Q: What does PBEsol on HSE06 geometries give for a Zr–N defect pair (Zr_Al–N_i) in wurtzite AlN (space group P63mc, no. 186) (charge -1, spin 1/2, about C1 symmetry, nucleus: Al with 5 N at 1.93 to 2.01 Å, 3.76 Å from the atom with the most spin) (remark: this charge is never the stable one)?
A: The quadrupole coupling eQVzz/h of ²⁷Al is 2.11 MHz and the net spin on the atom (in its Voronoi cell) is 0.019 electrons.

Q: What does r2SCAN on HSE06 geometries give for a Mg–vacancy defect pair (Mg_Al–Va_O) in theta-Al2O3 (charge 0, spin 1/2, on the O site with 3 Al at a mean 1.83 Å and the Al site with 6 O at a mean 1.93 Å, about C1 symmetry, nucleus: Al with 5 O at 1.85 to 1.91 Å, 3.45 Å from the atom with the most spin) (remark: this charge is never the stable one)?
A: The quadrupole coupling eQVzz/h of ²⁷Al is 8.40 MHz and the net spin on the atom (in its Voronoi cell) is 0.117 electrons.